LAK ΔSCF on r²SCAN geometries run on a-InGaZnO4 obtained at a quenching rate of 3 K ps⁻¹, O atom (of a hydroxyl; neighbours Zn at 2.13 Å (which has 5 O), In at 2.21 Å (5 O), In at 2.49 Å (6 O); H at 0.970 Å; 0.97 Å from the defect) at interstitial H (charge +1; as a hydroxyl; nearest metals Zn at 2.4 Å, Zn at 2.5 Å, In at 2.6 Å, In at 2.8 Å and Ga at 3.3 Å) (remark: a learned potential made the glass; without the cell's charged background, about 0.2 eV higher per unit of positive charge) finished: O 1s core-level shift (CLS) from the mean O binding energy in the pristine film = 1.70 eV
HSE06 ΔSCF on r²SCAN geometries run on alpha-quartz silica (P3_221, trigonal), pair made of the hydrogen interstitial and substitutional zirconium on the silicon site (H_i–Zr_Si), charge +1, atom: O with 1 H at 0.99 Å, 1 Si at 1.70 Å and 1 Zr at 2.13 Å, 1.0 Å from the defect (remark: such values missed their lab check) finished: O 1s XPS chemical shift relative to the defect-free host = 2.94 eV